| Compound | Space group | Method | Result | measured |
|---|---|---|---|---|
| Hg2SO4 | P2/c | r2SCAN+rVV10 | ρ 7.20 g cm⁻³; energy above the lowest-energy combination of other phases -59 meV/atom; E_coh per atom 3.36 eV per atom | - |
| Li2TbTl | No. 225 | DFT-PBEsol | ρ 8.09 g cm⁻³; N(EF) 0.22 per eV per atom | - |
| LiSi2P3 | Cc | DFT-r2SCAN | ρ 2.29 g cm⁻³; energy above the lowest-energy combination of other phases 4 meV/atom; E_coh per atom 3.88 eV per atom | - |
| Ba3BiBr3 | No. 221 | r2SCAN+rVV10 | ρ 4.58 g cm⁻³; energy above the lowest-energy combination of other phases 89 meV/atom; E_coh per atom 3.96 eV per atom | - |
| CaCuScS3 | Cmcm | DFT-r2SCAN | ρ 3.58 g cm⁻³; energy above the lowest-energy combination of other phases 2 meV/atom; E_coh per atom 4.96 eV per atom | - |
| Yb4As2O | I4/mmm | DFT-r2SCAN | ρ 9.28 g cm⁻³; energy above the lowest-energy combination of other phases 22 meV/atom; E_coh per atom 4.28 eV per atom; N(EF) 0.14 per eV per atom | - |
| ullmannite-type BiIrTe | - | DFT-r2SCAN | ρ 12.40 g cm⁻³; energy above the lowest-energy combination of other phases -84 meV/atom; E_coh per atom 4.18 eV per atom | BiIrTe (pyrite-type derivative): density 12.79 g/cm³ (298 K, X-ray density) |
| K4MgZnO4 | No. 50 | DFT-r2SCAN | ρ 3.08 g cm⁻³; energy above the lowest-energy combination of other phases 16 meV/atom; E_coh per atom 3.48 eV per atom | - |
| rubidium hexafluorobismuthate (RbBiF6) | No. 148 | DFT-r2SCAN | ρ 5.07 g cm⁻³; energy above the lowest-energy combination of other phases -88 meV/atom; E_coh per atom 3.44 eV per atom | - |
| Mo4SiP | P4/mcc | DFT-r2SCAN | ρ 8.66 g cm⁻³; energy above the lowest-energy combination of other phases 128 meV/atom; E_coh per atom 5.42 eV per atom; N(EF) 0.68 per eV per atom | - |
| MgWP2 | No. 194 | DFT-r2SCAN | ρ 6.92 g cm⁻³; energy above the lowest-energy combination of other phases 84 meV/atom; E_coh per atom 4.62 eV per atom | - |
| NaGaH4 | I41/a | DFT-r2SCAN | ρ 2.29 g cm⁻³; energy above the lowest-energy combination of other phases 9 meV/atom; E_coh per atom 2.37 eV per atom | - |
| SrTeBr | No. 129 | r2SCAN+rVV10 | ρ 5.15 g cm⁻³; energy above the lowest-energy combination of other phases 89 meV/atom; E_coh per atom 3.78 eV per atom; N(EF) 0.16 per eV per atom | - |
| HfSeS2 | Pm | r2SCAN+rVV10 | ρ 6.25 g cm⁻³; energy above the lowest-energy combination of other phases 27 meV/atom; E_coh per atom 5.21 eV per atom | - |
| Ba2SrCd2As4 | No. 12 | r2SCAN+rVV10 | ρ 5.77 g cm⁻³; energy above the lowest-energy combination of other phases -5 meV/atom; E_coh per atom 3.42 eV per atom; N(EF) 0.06 per eV per atom | - |
| Cs2ScInF6 | Fm-3m | r2SCAN+rVV10 | ρ 4.54 g cm⁻³; E_coh per atom 4.71 eV per atom | - |
| InAlSb2 | R3m | r2SCAN+rVV10 | ρ 5.03 g cm⁻³; energy above the lowest-energy combination of other phases 15 meV/atom; E_coh per atom 3.20 eV per atom | - |
| LiAs3O4Br2 | Pc | r2SCAN+rVV10 | ρ 4.37 g cm⁻³; E_coh per atom 3.77 eV per atom | - |
| TlSbSe2 | No. 8 | r2SCAN+rVV10 | ρ 6.84 g cm⁻³; energy above the lowest-energy combination of other phases 31 meV/atom; E_coh per atom 3.00 eV per atom | - |
| PdPtCuGa | No. 129 | DFT-r2SCAN | ρ 13.08 g cm⁻³; E_coh per atom 4.64 eV per atom; N(EF) 0.231 per eV per atom | - |
| BaSn(PO4)2 | No. 148 | DFT-r2SCAN | ρ 4.70 g cm⁻³; energy above the lowest-energy combination of other phases -29 meV/atom; E_coh per atom 5.49 eV per atom | BaSn(PO4)2 (C2/m): density 4.369 g/cm³ (single crystal, 298 K, X-ray density, single-crystal X-ray diffraction) |
| RbSbB6O12 | No. 167 | r2SCAN+rVV10 | ρ 3.50 g cm⁻³; E_coh per atom 6.22 eV per atom | - |
| Chevrel phase LuMo6S8 | - | DFT-r2SCAN | ρ 6.20 g cm⁻³; energy above the lowest-energy combination of other phases -7 meV/atom; E_coh per atom 5.15 eV per atom; N(EF) 0.36 per eV per atom | - |
| Ag9Au7S8 | No. 166 | DFT-r2SCAN | ρ 8.75 g cm⁻³; energy above the lowest-energy combination of other phases -13 meV/atom; E_coh per atom 3.20 eV per atom | - |
| ZrRhSi | No. 189 | DFT-r2SCAN | ρ 7.71 g cm⁻³; E_coh per atom 6.39 eV per atom; N(EF) 0.64 per eV per atom | - |
| TaOs | P4/mmm | DFT-r2SCAN | ρ 19.27 g cm⁻³; energy above the lowest-energy combination of other phases 84 meV/atom; E_coh per atom 8.34 eV per atom; N(EF) 0.80 per eV per atom | - |
| copper diselenide (CuSe2) | No. 166 | DFT-PBEsol | ρ 6.11 g cm⁻³; N(EF) 0.47 per eV per atom | - |
| Ni3ZnN | No. 221 | DFT-r2SCAN | ρ 8.21 g cm⁻³; energy above the lowest-energy combination of other phases -8 meV/atom; E_coh per atom 4.22 eV per atom; N(EF) 0.48 per eV per atom | - |
| Th2(CN2)N2 | No. 164 | DFT-r2SCAN | ρ 7.70 g cm⁻³; E_coh per atom 6.99 eV per atom | - |
| Lu2FeN3 | No. 71 | DFT-r2SCAN | ρ 10.47 g cm⁻³; energy above the lowest-energy combination of other phases 28 meV/atom; E_coh per atom 6.01 eV per atom | - |
| yttrium hydride oxide (YHO) | No. 62 | r2SCAN+rVV10 | ρ 4.73 g cm⁻³; energy above the lowest-energy combination of other phases -30 meV/atom; E_coh per atom 5.71 eV per atom | - |
| Y2CrO6 | No. 15 | DFT-r2SCAN | ρ 4.90 g cm⁻³; energy above the lowest-energy combination of other phases -6 meV/atom; E_coh per atom 6.20 eV per atom | - |